Calculated properties

SCAN run on ScInGa4Al6N12 (space group No. 1) (remark: doubtful: it includes the strain energy of another functional's geometry) finished: E_form = -1.13 eV per atom
r²SCAN+rVV10 run on anti-ReO3 copper nitride, point defect v_Cu^0, N-rich case, periodic cell with 32 atoms (remark: doubtful: it includes the strain energy of another functional's geometry) finished: E_form = 0.87 eV
PBE+D3 run on tetragonal rutile tin dioxide, point defect H_i^0, 24-site supercell finished: theoretical largest spacing between adjacent energy levels near the Fermi level = 0.934 eV, theoretical E_gap (HOMO-LUMO) = 0.000 eV [measured: undoped SnO2 (rutile, P42/mnm): band gap = 3.62 eV (298 K)]
LDA run on PdNiGeSi (space group Pmc21) finished: V/N = 13.6 Å3/atom
PBE+D3(BJ) run on ZrSnS2Se2 (space group No. 10) finished: mean layer spacing = 5.872 angstrom
PBE run on TiMoSi4 (space group No. 22), (110) face, thickness t = 6.1 Å (remark: doubtful: it includes the strain energy of another functional's geometry) finished: surface energy per unit area = 2.32 J/m²
LDA run on ordered Hf0.5Zr0.5N (space group No. 187), point defect v_N^0, 36-atom supercell, elemental reference states (remark: doubtful: it includes the strain energy of another functional's geometry) finished: E_form = 4.69 eV
rev-vdW-DF2 run on ordered Sn0.5Ge0.5Se (space group No. 26), two-dimensional structure, 1-layer finished: E_form = -0.21 eV per atom